Relaxed structures from a DFT study of the reaction Rh(CH2CHCHCH2)(Cp)* + O* → Rh(CH2CHCCH2)(Cp)* + OH* on Rh(211) precovered with 7.9 O per nm²

They can include metastable forms and reference structures, such as a clean host or a free molecule. Learned potentials proposed many of the starting structures, and made any amorphous part.

A slab (O14Rh120), relaxed in rev-vdW-DF2 with the first 60 atoms held:
134
Lattice="13.4753 0 0 -2.6951 13.2031 0 0 0 27.5" pbc="T T F"
Rh 6.738 0 6
Rh -0.27 1.32 6
Rh 6.199 2.641 6
Rh -0.808 3.961 6
Rh 5.66 5.281 6
Rh -1.347 6.601 6
Rh 5.121 7.922 6
Rh -1.887 9.242 6
Rh 4.582 10.562 6
Rh -2.426 11.883 6
Rh 2.156 0.44 6.778
Rh 8.624 1.76 6.778
Rh 1.617 3.081 6.778
Rh 8.085 4.401 6.778
Rh 1.078 5.721 6.778
Rh 7.546 7.042 6.778
Rh 0.539 8.362 6.778
Rh 7.007 9.682 6.778
Rh 0 11.002 6.778
Rh 6.468 12.323 6.778
Rh 11.05 0.88 7.556
Rh 4.043 2.2 7.556
Rh 10.511 3.521 7.556
Rh 3.504 4.841 7.556
Rh 9.972 6.161 7.556
Rh 2.965 7.482 7.556
Rh 9.433 8.802 7.556
Rh 2.426 10.122 7.556
Rh 8.894 11.443 7.556
Rh 1.887 12.763 7.556
Rh 0 0 8.334
Rh 6.468 1.32 8.334
Rh -0.539 2.641 8.334
Rh 5.929 3.961 8.334
Rh -1.078 5.281 8.334
Rh 5.39 6.601 8.334
Rh -1.617 7.922 8.334
Rh 4.851 9.242 8.334
Rh -2.156 10.562 8.334
Rh 4.312 11.883 8.334
Rh 8.894 0.44 9.112
Rh 1.887 1.76 9.112
Rh 8.355 3.081 9.112
Rh 1.347 4.401 9.112
Rh 7.816 5.721 9.112
Rh 0.808 7.042 9.112
Rh 7.277 8.362 9.112
Rh 0.27 9.682 9.112
Rh 6.738 11.002 9.112
Rh -0.269 12.323 9.112
Rh 4.312 0.88 9.89
Rh 10.78 2.2 9.89
Rh 3.773 3.521 9.89
Rh 10.241 4.841 9.89
Rh 3.234 6.161 9.89
Rh 9.702 7.482 9.89
Rh 2.695 8.802 9.89
Rh 9.163 10.122 9.89
Rh 2.156 11.443 9.89
Rh 8.624 12.763 9.89
Rh 13.196 1.315 10.625
Rh 5.65 5.29 10.646
Rh -1.345 6.59 10.641
Rh -1.885 9.235 10.624
Rh -2.418 11.87 10.625
Rh 6.732 0.006 10.661
Rh 6.17 2.657 10.684
Rh 12.66 3.944 10.691
Rh 5.109 7.945 10.655
Rh 4.563 10.56 10.67
Rh 2.152 0.436 11.39
Rh 8.602 1.754 11.421
Rh 1.585 3.067 11.424
Rh 1.069 5.701 11.417
Rh 7.542 7.059 11.379
Rh 6.995 9.693 11.423
Rh 0.006 10.982 11.39
Rh 6.446 12.316 11.442
Rh 8.043 4.382 11.458
Rh 0.531 8.338 11.454
Rh 11.004 0.882 12.158
Rh 4.027 2.171 12.175
Rh 10.487 3.514 12.168
Rh 3.475 4.84 12.178
Rh 9.966 6.161 12.162
Rh 2.953 7.459 12.184
Rh 9.453 8.806 12.161
Rh 2.411 10.13 12.185
Rh 8.905 11.464 12.156
Rh 1.894 12.753 12.188
Rh -2.677 13.124 12.92
Rh 6.413 1.357 13.029
Rh 12.339 5.25 13.043
Rh 5.389 6.676 12.96
Rh -1.618 7.925 12.965
Rh 4.878 9.267 13.035
Rh -2.142 10.544 13.018
Rh 4.252 11.888 13.026
Rh 12.905 2.53 13.056
Rh 5.866 4.047 13.11
Rh -0.339 12.286 13.65
Rh 1.892 1.64 13.736
Rh 7.834 5.806 13.724
Rh 0.785 6.985 13.798
Rh 0.188 9.638 13.767
Rh 8.274 3.17 13.867
Rh 1.284 4.311 13.873
Rh 7.382 8.448 13.915
Rh 6.846 11.043 13.876
Rh 8.842 0.47 14.183
Rh 9.816 7.494 14.429
Rh 9.244 10.191 14.402
Rh 4.277 0.834 14.534
Rh 10.176 4.978 14.476
Rh 8.768 12.865 14.456
Rh 3.671 3.342 14.557
Rh 3.446 6.014 14.614
O 6.464 6.863 14.642
Rh 2.028 11.403 14.586
O 7.341 1.659 14.725
Rh 10.806 2.395 14.718
O -0.114 5.434 14.71
Rh 2.722 8.814 14.653
O 5.299 11.971 14.675
O 12.552 1.553 14.777
O 4.964 4.713 14.846
O 4.537 9.206 14.912
O 1.888 2.931 15.243
O 7.517 9.824 15.346
O 2.066 7.108 15.387
O 9.414 3.526 15.506
O 1.184 9.82 15.458
O 10.221 0.642 15.626
O 2.124 12.85 15.828
